Calculated properties

crystal  space group  system  functional  minimum Ar-Ti distance [Å]  minimum Ar-Si distance [Å]  off-center displacement of Ar from the vacancy at the nearest ideal Si site [Å]
TiSi  Pnma  Ar trapped at a vacancy of Si, Ar next to 5 Ti and 2 Si  r²SCAN  2.27  2.91  0.71